We ran HSE06 on r2SCAN geometries on an In atom (bonded to 6 O at 2.12 to 2.30 Å) in melt-quenched amorphous InGaZnO4 (quench rate 3 K/ps) (quenched structure 5, no defects) (remark: such values missed their lab check, which had only other elements; a learned potential made the glass) and found that its quadrupole coupling constant C_Q of ¹¹⁵In is 117 MHz.